First-principles data

orthorhombic TiNiSi (space group Pnma) was studied in r²SCAN, where its elastic shear modulus equals 115 GPa and its E-modulus equals 286 GPa. Within the study of a defect (r2SCAN, against HSE06's band edges), the nickel interstitial in AgAsS (space group Pnma) is found to have a mid-gap defect formation energy in the most favourable chemical-potential limit of 1.46 eV and a formation energy of the interstitial with the Fermi level at midgap, referenced to the pure element of 0.62 eV. KCaBr3 (space group Pnma) was studied in an optimally tuned hybrid (PBE-based), where its tuned fraction of short-range exact exchange equals 51.9 % and its position variance ⟨r²⟩ − ⟨r⟩² of the tuning Wannier function equals 1.73 Å². The (210) surface of MnCoAs (space group Pnma) was studied in r²SCAN, where its F adsorption energy (r2SCAN) equals -1.144 eV. Within r²SCAN, Zn18IrW17N36 (space group P1) (remark: the magnetic order is undecided) is found to have a largest atom-resolved magnetic moment of 0.14 μB and a magnetization of 0.02 T. Within r²SCAN, Cs2Li2P2Se6 (space group P21/c) is found to have a volume of 30.2 Å³/atom. Ag2MgGeTe4 (space group I-4) was studied in HSE06, where its calculated E_g^dir equals 1.08 eV. SrLa7Ti8Sb8O48 (space group C2) was studied in r2SCANh (remark: the magnetic order is undecided), where its largest atom-resolved magnetic moment equals 0.16 μB and its magnetization equals 0.01 T. Within r²SCAN, the (10-17) surface of KCeS2 (space group R-3m) is found to have a surface formation energy of 0.47 J m-2. Within r²SCAN, Ba2InTaO6 (space group Fm-3m) is found to have a STH level depth of 1.43 eV and a self-trapped hole (STH) binding energy of 0.396 eV. The carbon interstitial in ScHf3N4 (space group Pm-3m) was studied in r²SCAN (remark: with one N atom pushed out of its site), where its effective volume of one added carbon atom equals 12.7 Å^3. the Mg2HgS3(010) surface (space group Fdd2) was studied in r2SCAN+rVV10, where its CBM depth below vacuum (semi-local functional) equals 4.36 eV and its semi-local DFT ionization potential (IP) equals 6.56 eV. Within r²SCAN, Hf4NiRh (space group F-43m) is found to have a density of 13.04 g/cc, a formation energy with respect to competing phases of -2 meV/atom, a cohesive energy of the solid of 6.41 eV/atom and a density of states at the Fermi level of 0.99 per eV per atom. Within r²SCAN, the (010) surface of Hf3AlO (space group Cmcm) (remark: on (010), next to Hf) is found to have a r2SCAN E_act for NH3_ads dissociation of 0.69 eV, a NH3 dissociated-state energy with the fragments next to each other (r2SCAN meta-GGA) of -2.94 eV and a NH3 dissociation TS energy (r2SCAN) of -0.544 eV. Within r2SCANh, Ag2InGaTe4 (space group I-4) is found to have a magnetic moment per atom of 0.00 μ_B/atom. Ba3AsP2 (space group P-62m) was studied in r²SCAN, where its ε_∞ (r2SCAN) equals 7.14. Within r2SCAN+U, Ca8La8Mn7Fe8VO48 (space group P1) is found to have a magnetic moment per atom of 0.75 μ_B/atom. Within r²SCAN, Zr2AuZn16 (space group R3m) is found to have a density of 8.39 g/cc, a formation energy with respect to competing phases of -2 meV/atom, a cohesive energy of the solid of 2.23 eV/atom and a density of states at the Fermi level of 0.22 per eV per atom. Within r²SCAN, the ScCu6Si2(113) surface (space group P4/mmm) is found to have a surface formation energy of 1.51 J m-2. The (30-34) surface of Zr5Sn3Se (space group P63/mcm) was studied in r²SCAN, where its WF equals 3.86 eV. Hg2ZnS3 (space group Cmc21) was studied in an optimally tuned hybrid with spin-orbit coupling, where its calculated bandgap equals 1.41 eV. the BeZnSn2As4(110) surface (space group I-4) was studied in r2SCAN+rVV10, where its surface formation energy equals 0.88 J m-2. Within r²SCAN, Sr16Y7InTa8O48 (space group I4/m) is found to have a calculated bandgap of 4.44 eV. Within r²SCAN, the La2SnSb(111) surface (space group Cmcm) is found to have a WF of 3.45 eV.